r2SCAN predicts that La and Mn on each other's sites in La4MnOSe6 (P63mc) (charge: 0) has an energy to exchange two nearby atoms of 2.03 eV.
r2SCAN+rVV10 predicts that one tin and one titanium atom with their lattice sites swapped in ilmenite-type SnTiO3 (charge: 0) has an energy to exchange two nearby atoms of 3.70 eV.
r2SCAN predicts that one aluminum and one boron atom with their lattice sites swapped in SrAl2O7B2 (No. 167) (charge: 0) (remark: ends as another defect, in which an exchanged atom lies far from the site that it was given) has an energy to exchange two nearby atoms of 2.09 eV.
r2SCAN gives Mo and Y on each other's sites in Y2MoO6 (I41/acd) (charge: 0) an energy to exchange two nearby atoms of 1.92 eV.
r2SCAN predicts that one gallium and one germanium atom with their lattice sites swapped in Ga3MnSc3Ge2 (No. 189) (charge: 0) has an energy to exchange two nearby atoms of 0.45 eV.
r2SCAN gives Cu and Pd on each other's sites in CuPdP2O7 (C2/c) (charge: 0) an energy to exchange two nearby atoms of 0.24 eV.
r2SCAN gives one copper and one lead atom with their lattice sites swapped in Pb3CuHf5 (No. 193) (charge: 0) an energy to exchange two nearby atoms of 1.25 eV.
r2SCAN gives N and Se on each other's sites in Tb4N2Se3 (C2/m) (charge: 0) an energy to exchange two nearby atoms of 2.19 eV.
r2SCAN gives one hafnium and one titanium atom with their lattice sites swapped in Ti3HfBa4O12 (No. 107) (charge: 0) (remark: Another defect let the crystal relax to a form that is 4 meV per atom lower, so the crystal is unstable at 0 K, and these numbers are for the undistorted form) an energy to exchange two nearby atoms of 0.06 eV.
r2SCAN gives one barium and one iridium atom with their lattice sites swapped in Ir6Ba4O19 (No. 197) (charge: 0) (remark: ends as another defect, in which an exchanged atom lies far from the site that it was given) an energy to exchange two nearby atoms of 5.56 eV.
r2SCAN+U gives one iron and one zinc atom with their lattice sites swapped in spinel ZFO (No. 227) (charge: 0) an energy to exchange two nearby atoms of 0.46 eV.
r2SCAN predicts that one indium and one titanium atom with their lattice sites swapped in InTi2C (No. 194) (charge: 0) has an energy to exchange two nearby atoms of 4.70 eV.
r2SCAN gives one iron and one niobium atom with their lattice sites swapped in FeNbGe (No. 38) (charge: 0) an energy to exchange two nearby atoms of 1.46 eV.
r2SCAN gives one tellurium and one zinc atom with their lattice sites swapped in Zn4TeSe2S (No. 121) (charge: 0) an energy to exchange two nearby atoms of 5.77 eV.
r2SCAN predicts that one silver and one copper atom with their lattice sites swapped in Cu2AgTeO6 (No. 15) (charge: 0) has an energy to exchange two nearby atoms of 0.34 eV.
r2SCAN+rVV10 predicts that one barium and one yttrium atom with their lattice sites swapped in GaYBa2S5 (No. 2) (charge: 0) has an energy to exchange two nearby atoms of 1.68 eV.
r2SCAN gives one silver and one molybdenum atom with their lattice sites swapped in triclinic silver dimolybdate (charge: 0) (remark: ends as another defect, in which an exchanged atom lies far from the site that it was given) an energy to exchange two nearby atoms of 3.95 eV.
r2SCAN+rVV10 gives one chlorine and one nitrogen atom with their lattice sites swapped in zirconium nitride chloride (ZrNCl) (No. 166) (charge: 0) an energy to exchange two nearby atoms of 5.57 eV.
r2SCAN+rVV10 predicts that one sulfur and one tungsten atom with their lattice sites swapped in 3R-tungsten disulphide (No. 160) (charge: 0) has an energy to exchange two nearby atoms of 9.69 eV.
r2SCAN predicts that one indium and one strontium atom with their lattice sites swapped in In11Sr3 (No. 71) (charge: 0) has an energy to exchange two nearby atoms of 1.29 eV.
r2SCAN gives one carbon and one oxygen atom with their lattice sites swapped in Ti4C3O (No. 65) (charge: 0) an energy to exchange two nearby atoms of -0.12 eV.
r2SCAN predicts that one nickel and one platinum atom with their lattice sites swapped in PtNi3Si4 (No. 11) (charge: 0) has an energy to exchange two nearby atoms of 0.08 eV.
r2SCAN predicts that one indium and one titanium atom with their lattice sites swapped in indium titanate (In2TiO5) (No. 62) (charge: 0) has an energy to exchange two nearby atoms of 1.86 eV.
r2SCAN+U predicts that Mn and Sc on each other's sites in Mn2Sc2O7 (Fd-3m) (charge: 0) has an energy to exchange two nearby atoms of 3.30 eV.
r2SCAN predicts that one silver and one lead atom with their lattice sites swapped in Pb3AgZr5 (No. 193) (charge: 0) has an energy to exchange two nearby atoms of 0.73 eV.
r2SCAN predicts that one barium and one rubidium atom with their lattice sites swapped in Cr2BaRb2O8 (No. 166) (charge: 0) has an energy to exchange two nearby atoms of 0.27 eV.
r2SCAN gives one scandium and one silicon atom with their lattice sites swapped in ScSrSi4N7 (No. 186) (charge: 0) an energy to exchange two nearby atoms of 4.14 eV.
r2SCAN+rVV10 predicts that one aluminum and one antimony atom with their lattice sites swapped in aluminum antimonide (AlSb) (charge: 0) has an energy to exchange two nearby atoms of 2.64 eV.
r2SCAN predicts that one nickel and one vanadium atom with their lattice sites swapped in D022 Ni3V (charge: 0) has an energy to exchange two nearby atoms of 1.47 eV.
r2SCAN predicts that Ta and Ti on each other's sites in Ti7TaN8 (Fm-3m) (charge: 0) has an energy to exchange two nearby atoms of 0.01 eV.
r2SCAN gives one boron and one chromium atom with their lattice sites swapped in AlB2-type chromium diboride (charge: 0) an energy to exchange two nearby atoms of 6.39 eV.
r2SCAN+rVV10 predicts that one germanium and one tellurium atom with their lattice sites swapped in Ge4TeSe3 (No. 160) (charge: 0) has an energy to exchange two nearby atoms of 1.19 eV.